Calculated properties

| Formula | Space group | System | Theory | Remark | Result |
|---|---|---|---|---|---|
| Cs4ZnAs2 | R-3m, #166 | (11-20)-oriented surface, d_slab = 12.3 Å | r²SCAN | - | ionization potential 2.3 eV |
| K2PdTe2 | Immm, #71 | (100)-oriented surface, d_slab = 8.0 Å | TASK | doubtful | work function 2.9 eV |
| NaAlPb2O6 | R3 | - | WC | doubtful | hole mass (harmonic mean over directions) 3.103 m_e |
| BiFeAl2O6 | R3, #146 | v_O (q = 0) defect (3-fold site), 40-atom supercell | r2SCAN+rVV10 | not the ground state; doubtful: a label or description may not fit the structure that was computed | net spin moment of the cell 18 μB; largest spin moment on one atom 3.921 μB |